First-principles data

We ran hybrid DFT (HSE06) on NaYbNiWO6 in P21 and found that its calculated E_g^dir is 4.23 eV.

When Ag3VSeS3 in R3m is calculated with hybrid DFT (HSE06), the calculated E_g^dir is 1.93 eV and the bandgap calculated with spin–orbit coupling (SOC) is 1.68 eV.

When TlHgV2Br8 in P1, No. 1 is calculated with hybrid DFT (HSE06), the calculated E_g^dir is 1.80 eV.

We ran hybrid DFT (HSE06) on Rb3CrF6 in Fm-3m, No. 225 and found that its calculated E_g^dir is 6.04 eV.

When C16H12N2O4PbS in P-1, No. 2 is calculated with r2SCAN+rVV10, the calculated E_g^dir is 2.19 eV and the bandgap calculated with spin–orbit coupling (SOC) is 2.16 eV.

We ran hybrid DFT (HSE06) on TlPaSe3 in R-3 and found that its calculated E_g^dir is 1.46 eV, its bandgap calculated with spin–orbit coupling (SOC) is 1.21 eV and its calculated min. direct gap (incl. SOC) is 1.24 eV.

When Rb3CdB5O10 in P21/c, No. 14 is calculated with DFT (r2SCAN), the calculated E_g^dir is 4.38 eV.

When Ba7SnBi2O2 in I4/mmm, No. 139 is calculated with hybrid DFT (HSE06), the calculated E_g^dir is 0.21 eV and the bandgap calculated with spin–orbit coupling (SOC) is 0.00 eV.

When AsHS2 in Pna21, No. 33 is calculated with hybrid DFT (HSE06), the calculated E_g^dir is 3.55 eV and the bandgap calculated with spin–orbit coupling (SOC) is 3.37 eV.

We ran r2SCAN+rVV10 on Rb6AlP3 in P21/m, No. 11 and found that its calculated E_g^dir is 1.04 eV.

When Pb2HgO2Br2 in C2/m, No. 12 is calculated with hybrid DFT (HSE06), the calculated E_g^dir is 3.29 eV, the bandgap calculated with spin–orbit coupling (SOC) is 2.78 eV and the calculated min. direct gap (incl. SOC) is 3.10 eV.

When Sr4O(SeO3)Se2 in Pm, No. 6 is calculated with hybrid DFT (HSE06), the calculated E_g^dir is 3.39 eV and the bandgap calculated with spin–orbit coupling (SOC) is 3.32 eV.

We ran hybrid DFT (HSE06) on Ba3Sc2Bi4 in C2/m, No. 12 and found that its calculated E_g^dir is 0.45 eV, its bandgap calculated with spin–orbit coupling (SOC) is 0.11 eV and its calculated min. direct gap (incl. SOC) is 0.31 eV.

We ran r2SCAN+rVV10 on Fe2VSe3 in P21/m, No. 11 and found that its calculated E_g^dir is 0.23 eV.

We ran hybrid DFT (HSE06) on CsTbTe2 in P63/mmc (remark: 4f levels left out) and found that its calculated E_g^dir is 2.75 eV, its bandgap calculated with spin–orbit coupling (SOC) is 1.62 eV and its calculated min. direct gap (incl. SOC) is 2.44 eV.

We ran r2SCAN+rVV10 on ordered PuBr0.5Cl2.5 in Pm, No. 6 and found that its calculated E_g^dir is 0.85 eV and its bandgap calculated with spin–orbit coupling (SOC) is 0.64 eV.